First-principles data

Crystal  Space group  Case  Functional  Remark  Result
wurtzite GaN  P63mc  Be on Ga's site, charge -1, atom: N with 1 Be at 1.83 Å and 3 Ga at 1.93 Å, 1.8 Å from the defect  PBEsol ΔSCF on r2SCAN geometries  such values missed their lab check  core-level N 1s binding-energy shift (relative to the perfect crystal) -0.79 eV
Si<sub>3</sub>N<sub>4</sub>/Al<sub>0.25</sub>Ga<sub>0.75</sub>N (polar faces)  -  N atom (bonded to 3 Si at 1.74 to 1.82 Å; 1.8 Å from the defect's centre; 1.8 Å into the amorphous Si3N4 from the interface at the N face (000-1) of Al0.25Ga0.75N) at a Si dangling bond (backed by three N) (charge 0; spin moment 1 μB; 1.0 Å into the amorphous Si3N4 from the interface at the N face (000-1) of Al0.25Ga0.75N) in a stack  r2SCAN ΔSCF on HSE06 geometries  atoms' shifts narrowly missed their lab check; one small model of the interface; the mean of any spin-split line  core-level N 1s binding-energy shift (relative to the same atom without the defect) -0.09 eV
β-Si<sub>3</sub>N<sub>4</sub>  -  V<sub>N</sub>, charge +1, on the N site with 3 Si at 1.73 Å, atom: N with 3 Si at 1.72 to 1.75 Å, 2.8 Å from the defect  PBEsol ΔSCF on r2SCAN geometries  such values missed their lab check  core-level N 1s binding-energy shift (relative to the same site in the perfect crystal) 0.58 eV; core-level N 1s binding-energy shift (relative to the mean over N's sites in the perfect crystal) 0.68 eV
bare, unpassivated (110) NiAl  -  N atom (bonded to 2 N, and to Ni of the surface) of intact adsorbed benzotriazole, adsorbed at a surface density of 1.08 × 10¹⁴ per cm²  r2SCAN ΔSCF on r2SCAN+rVV10 geometries  not checked against measurements  core-level N 1s binding-energy shift (relative to N bonded to 2 N in gaseous benzotriazole, after adding the adsorbate-free surface's work function) -1.10 eV; initial-state part of the N 1s shift (relative to N bonded to 2 N in gaseous benzotriazole, after adding the adsorbate-free surface's work function) 2.78 eV; final-state (screening) part of the N 1s shift (relative to N bonded to 2 N in gaseous benzotriazole, after adding the adsorbate-free surface's work function) -3.88 eV
model 2 of the SiO<sub>2</sub>/Si<sub>3</sub>N<sub>4</sub> interface  -  N atom (bonded to 3 Si at 1.73 to 1.77 Å; 3.2 Å from the defect's centre; 5.2 Å into the amorphous Si3N4 from the interface) at a Si dangling bond (backed by three N) (charge -1; 5.4 Å into the amorphous Si3N4 from the interface) in a stack  r2SCAN ΔSCF on HSE06 geometries  atoms' shifts narrowly missed their lab check; one small model of the interface; the defect has rebonded away from its first site  core-level N 1s binding-energy shift (relative to the mean line inside the amorphous Si3N4 without the defect) 0.16 eV
(110) surface of molybdenum with a 2×1 superstructure of oxygen in threefold hollows at half-monolayer coverage  -  N atom (in C2H6N; bonded to 2 C, and to 2 Mo of the surface) of the adsorbed product of the step SiMe3(NMe2) → SiMe3* + NMe2*, adsorbed at a surface density of 0.89 × 10¹⁴ per cm²  RPBE ΔSCF on r2SCAN+rVV10 geometries  not checked against measurements; the product may have lower forms  core-level N 1s binding-energy shift (relative to N bonded to 2 C and Si in gaseous SiMe3(NMe2), after adding the adsorbate-free surface's work function) -0.51 eV
amorphous SiO<sub>2</sub> bearing 4.1 silicon-bound CH<sub>3</sub> groups per square nanometer  -  N atom (in F2N; bonded to 2 F, and to C of the surface) of reacted NF3 (split into CH3F2N (with CH3 from the slab, with no bond to the surface) and F (on Si)), adsorbed at a surface density of 0.69 × 10¹⁴ per cm²  HSE06 ΔSCF on r2SCAN+rVV10 geometries  not checked against measurements; one small patch, and a learned potential made the glass; other products may be lower  core-level N 1s binding-energy shift (relative to N bonded to 3 F in gaseous NF3) -4.46 eV
OH-terminated amorphous Al<sub>2</sub>O<sub>3</sub> (7.2 OH nm⁻²)  -  N atom (bonded to 2 C and Al, and to Al of the surface) of intact adsorbed Al(NMe2)3, adsorbed at a surface density of 0.90 × 10¹⁴ per cm²  PBEsol ΔSCF on r2SCAN+rVV10 geometries  not checked against measurements; one small patch, and a learned potential made the glass; the surface is metastable, as it has a lower form; at best metastable, as a reacted form is lower; a bond of the surface opens  core-level N 1s binding-energy shift (relative to N bonded to 2 C and Al in gaseous Al(NMe2)3) 0.35 eV
nitrided SiO2 on 4H-SiC(11-20)  -  N atom (bonded to 3 Si at 1.76 to 1.79 Å; 1.8 Å from the defect's centre; 0.9 Å into the 4H-SiC from the interface) at a Si dangling bond (backed by two C and one N) (charge 0; spin moment 1 μB; 0.7 Å into the 4H-SiC from the interface) in a stack  HSE06 ΔSCF  atoms' shifts narrowly missed their lab check; one small model of the interface; the mean of any spin-split line  core-level N 1s binding-energy shift (relative to the same atom without the defect) -0.03 eV
monoclinic ZrO2(010) between TiN(001) electrodes with 5.5 more O per nm²  -  N atom (bonded to 1 N at 1.35 Å and 3 Ti at 2.01 to 2.06 Å; 2.7 Å from the defect's centre; in the electrode's outer plane) at interstitial O (2.4 Å into the electrode from the electrode's outer plane) in a stack  PBEsol ΔSCF on r2SCAN geometries  atoms' shifts narrowly missed their lab check; one small model of the interface; includes a wider rearrangement of the stack; atoms move off their sites  core-level N 1s binding-energy shift (relative to the same atom without the defect) 0.45 eV; initial-state part of the N 1s shift (relative to the same atom without the defect) 0.11 eV; final-state (screening) part of the N 1s shift (relative to the same atom without the defect) 0.34 eV
TiN(001)/amorphous HfO<sub>2</sub>/TiN(001) with an excess of 5.2 O atoms nm⁻²  -  N atom (bonded to 5 Ti at 2.05 to 2.18 Å; 3.4 Å from the defect's centre; in the electrode's outer plane) at Mg on Hf's site (3.1 Å into the amorphous HfO2 from the electrode's outer plane) in a stack  PBEsol ΔSCF on r2SCAN geometries  atoms' shifts narrowly missed their lab check; one small model of the interface; the stack has a lower, rebuilt form  core-level N 1s binding-energy shift (relative to the same atom without the defect) -0.24 eV; initial-state part of the N 1s shift (relative to the same atom without the defect) -0.29 eV; final-state (screening) part of the N 1s shift (relative to the same atom without the defect) 0.05 eV
O-covered Ir(111) (0.25 ML, fcc sites, 2×2)  -  N atom (bonded to 3 H, and to Ir of the surface) of intact adsorbed NH3, adsorbed at a surface density of 0.98 × 10¹⁴ per cm²  PBEsol ΔSCF on r2SCAN+rVV10 geometries  not checked against measurements  core-level N 1s binding-energy shift (relative to N bonded to 3 H in gaseous NH3, after adding the adsorbate-free surface's work function) 0.40 eV
bare Si(100) in the p(2×2) buckled-dimer reconstruction  -  N atom (bonded to 2 H and N, and to Si of the surface) of intact adsorbed N2H4, adsorbed at a surface density of 0.85 × 10¹⁴ per cm²  PBEsol ΔSCF on r2SCAN+rVV10 geometries  not checked against measurements; at best metastable, as a reacted form is lower  core-level N 1s binding-energy shift (relative to N bonded to 2 H and N in gaseous N2H4) 0.99 eV
hydroxylated monoclinic HfO<sub>2</sub> (-111) facet with 2.3 terminal OH and 2.3 μ-OH groups per nm²  -  N atom (bonded to 3 C, and to Hf of the surface) of intact adsorbed NEt3, adsorbed at a surface density of 0.76 × 10¹⁴ per cm²  r2SCAN ΔSCF on r2SCAN+rVV10 geometries  not checked against measurements  core-level N 1s binding-energy shift (relative to N bonded to 3 C in gaseous NEt3) 0.39 eV; initial-state part of the N 1s shift (relative to N bonded to 3 C in gaseous NEt3) 1.82 eV; final-state (screening) part of the N 1s shift (relative to N bonded to 3 C in gaseous NEt3) -1.43 eV
bare, unpassivated (110) RuAl  -  N atom (bonded to 2 H, and to 2 Ru of the surface) of intact adsorbed NH2, adsorbed at a surface density of 1.00 × 10¹⁴ per cm²  PBEsol ΔSCF on r2SCAN+rVV10 geometries  not checked against measurements  core-level N 1s binding-energy shift (relative to N bonded to 3 H in gaseous NH3, after adding the adsorbate-free surface's work function) -2.20 eV
bare Cu(111)  -  N atom (bonded to 3 Si, and to Cu of the surface) of intact adsorbed trisilylamine, coverage 1.14 per nm²  PBEsol ΔSCF on r2SCAN+rVV10 geometries  not checked against measurements  core-level N 1s binding-energy shift (relative to N bonded to 3 Si in gaseous SiH3(NSi2H6), after adding the adsorbate-free surface's work function) -1.14 eV
hydroxyl-terminated beta-Ga<sub>2</sub>O<sub>3</sub> (010) surface carrying 5.8 OH/nm² at terminal sites and 5.8 OH/nm² at bridging sites  -  N atom (in C6H18HfN3; bonded to 2 C and Hf, and to Ga of the surface) of the adsorbed product of the step O-H* + Hf(NMe2)4 → O-Hf(NMe2)3* + HNMe2, adsorbed at a surface density of 0.73 × 10¹⁴ per cm²  r2SCAN ΔSCF on r2SCAN+rVV10 geometries  not checked against measurements; the product may have lower forms  core-level N 1s binding-energy shift (relative to N bonded to 2 C and Hf in gaseous Hf(NMe2)4) -0.28 eV; initial-state part of the N 1s shift (relative to N bonded to 2 C and Hf in gaseous Hf(NMe2)4) 0.78 eV; final-state (screening) part of the N 1s shift (relative to N bonded to 2 C and Hf in gaseous Hf(NMe2)4) -1.06 eV
clean Ru(0001) surface  -  N atom (in NH2; bonded to 2 H, and to 2 Ru of the surface; one of 2 alike) of the adsorbed product of the step N2H4 → NH2* + NH2* (N2H4 dissociates at its N-N bond), adsorbed at a surface density of 0.99 × 10¹⁴ per cm²  RPBE ΔSCF on r2SCAN+rVV10 geometries  not checked against measurements; the product may have lower forms  core-level N 1s binding-energy shift (relative to N bonded to 2 H and N in gaseous N2H4, after adding the adsorbate-free surface's work function) -3.00 eV
2H-AlN  -  H<sub>i</sub>, charge -1, atom: N with 4 Al at 1.84 to 1.91 Å, 2.3 Å from the defect  HSE06 ΔSCF on r2SCAN geometries  such values missed their lab check  core-level N 1s binding-energy shift (relative to the perfect crystal) -0.93 eV
hexagonal BN  -  Mg<sub>B</sub>, at the measured lattice, charge -1, atom: N with 2 B at 1.39 Å and 1 Mg at 1.88 Å, 1.7 Å from the defect  PBEsol ΔSCF on r2SCAN geometries  such values missed their lab check  core-level N 1s binding-energy shift (relative to the perfect crystal) -3.21 eV
bare non-crystalline InGaZnO<sub>4</sub>  -  N atom (bonded to 2 C and Ta; one of 3 alike) of intact adsorbed Ta(NMe2)5, adsorbed at a surface density of 0.86 × 10¹⁴ per cm²  r2SCAN ΔSCF on r2SCAN+rVV10 geometries  not checked against measurements; one small patch, and a learned potential made the glass; partly dissociated, with a bond stretched by over 18%; at best metastable, as a reacted form is lower; a bond of the surface opens  core-level N 1s binding-energy shift (relative to N bonded to 2 C and Ta in gaseous Ta(NMe2)5, 1.45, 1.45 and 2.04 Å from its heavy neighbours) 0.68 eV; initial-state part of the N 1s shift (relative to N bonded to 2 C and Ta in gaseous Ta(NMe2)5, 1.45, 1.45 and 2.04 Å from its heavy neighbours) 1.59 eV; final-state (screening) part of the N 1s shift (relative to N bonded to 2 C and Ta in gaseous Ta(NMe2)5, 1.45, 1.45 and 2.04 Å from its heavy neighbours) -0.91 eV
Si<sub>3</sub>N<sub>4</sub>/GaN (polar faces)  -  mean line of the regular N atoms inside the amorphous Si3N4 in a stack  PBEsol ΔSCF on HSE06 geometries  one small model of the interface; includes this model's interface dipole  core-level N 1s binding-energy shift (relative to the mean line inside the GaN) 0.10 eV
Ge(100)-(2×1), with one H on each dimer atom  -  N atom (in C2H6N; bonded to 2 C, and to Ge of the surface) of the adsorbed product of the step Ge-H* + SiMe3(NMe2) → Ge-NMe2* + SiHMe3, coverage 0.78 per nm²  r2SCAN ΔSCF on r2SCAN+rVV10 geometries  not checked against measurements; the product may have lower forms  core-level N 1s binding-energy shift (relative to N bonded to 2 C and Si in gaseous SiMe3(NMe2)) -1.29 eV; initial-state part of the N 1s shift (relative to N bonded to 2 C and Si in gaseous SiMe3(NMe2)) 0.94 eV; final-state (screening) part of the N 1s shift (relative to N bonded to 2 C and Si in gaseous SiMe3(NMe2)) -2.23 eV
bixbyite In<sub>2</sub>O<sub>3</sub>  -  N<sub>O</sub>-Sn<sub>In</sub> complex, charge 0, on the In site with 6 O at 2.18 Å, atom: N with 1 Sn at 2.07 Å and 3 In at 2.12 to 2.19 Å, part of the defect  r2SCAN ΔSCF  such values missed their lab check  core-level N 1s binding-energy shift (relative to N on O's site at charge -1) 0.72 eV; initial-state part of the N 1s shift (relative to N on O's site at charge -1) 0.66 eV; final-state (screening) part of the N 1s shift (relative to N on O's site at charge -1) 0.06 eV
amorphous Al2O3 on amorphous Si3N4  -  N atom (bonded to 2 Si at 1.69 to 1.79 Å and 2 Al at 1.88 to 1.94 Å; 0.4 Å into the amorphous Si3N4 from the interface) in a stack  PBEsol ΔSCF on HSE06 geometries  atoms' shifts narrowly missed their lab check; one small model of the interface  core-level N 1s binding-energy shift (relative to the mean line inside the amorphous Si3N4) 0.71 eV; initial-state part of the N 1s shift (relative to the mean line inside the amorphous Si3N4) 0.59 eV; final-state (screening) part of the N 1s shift (relative to the mean line inside the amorphous Si3N4) 0.12 eV
TiN(111) with a complete O monolayer at the would-be N positions and 1/3 ML of H bound to O  -  N atom (in H5N2, which has no bond to the surface; bonded to 3 H and N; donating 2 H bonds to O) of reacted N2H4 (turned into H5N2 (with H from the slab, with no bond to the surface)), adsorbed at a surface density of 1.08 × 10¹⁴ per cm²  RPBE ΔSCF on r2SCAN+rVV10 geometries  not checked against measurements; an idealized termination; other products may be lower; a charge-transfer final state, so the main line may lie higher  core-level N 1s binding-energy shift (relative to N bonded to 2 H and N in gaseous N2H4, after adding the adsorbate-free surface's work function) 0.26 eV
bare w-ZnO(10-10)  -  N atom (in C6H18HfN3; bonded to 2 C and Hf) of the adsorbed product of the step Hf(NMe2)4 → Hf(NMe2)3* + NMe2*, adsorbed at a surface density of 0.75 × 10¹⁴ per cm²  PBEsol ΔSCF on r2SCAN+rVV10 geometries  not checked against measurements; the product may have lower forms  core-level N 1s binding-energy shift (relative to N bonded to 2 C and Hf in gaseous Hf(NMe2)4) -0.06 eV
4H-SiC  -  H<sub>i</sub>-N<sub>i</sub> complex, 4H polytype, charge 0, on the C site with 4 Si at 1.88 to 1.90 Å, atom: N with 1 C at 1.41 Å and 2 Si at 1.69 to 1.70 Å, part of the defect  HSE06 ΔSCF on r2SCAN geometries  such values missed their lab check  core-level N 1s binding-energy shift (relative to N on C's site at charge +1) -2.25 eV
a-HfO<sub>2</sub>/a-SiO<sub>2</sub> between TiN(001) electrodes with 1.7 extra O atoms per nm²  -  N atom (bonded to 5 Ti at 2.03 to 2.13 Å; 3.5 Å from the defect's centre; in the electrode's outer plane against the amorphous HfO2) at Si on Hf's site (3.4 Å into the amorphous HfO2 from the electrode's outer plane) in a stack  LAK ΔSCF on r2SCAN geometries  atoms' shifts narrowly missed their lab check; one small model of the interface; includes a wider rearrangement of the stack  core-level N 1s binding-energy shift (relative to the same atom without the defect) -0.26 eV
ordered Hf<sub>0.5</sub>Zr<sub>0.5</sub>O<sub>2</sub>  Pc  N<sub>i</sub>, polar orthorhombic phase, Hf and Zr in alternate (001) planes, charge +3, atom: N with 3 O at 1.43 Å, 2 Hf at 2.26 to 2.38 Å and 1 Zr at 2.93 Å, part of the defect  HSE06 ΔSCF on r2SCAN geometries  such values missed their lab check  core-level N 1s binding-energy shift (relative to N on O's site at charge -1) 9.77 eV
clean (001) face of TiSi<sub>2</sub> in the C54 structure  -  N atom (bonded to 2 C and Hf; one of 2 alike) of intact adsorbed Hf(NMe2)4, adsorbed at a surface density of 0.64 × 10¹⁴ per cm²  RPBE ΔSCF on r2SCAN+rVV10 geometries  not checked against measurements; the thin slab distorts; the surface is metastable, as it has a lower form  core-level N 1s binding-energy shift (relative to N bonded to 2 C and Hf in gaseous Hf(NMe2)4, after adding the adsorbate-free surface's work function) -1.02 eV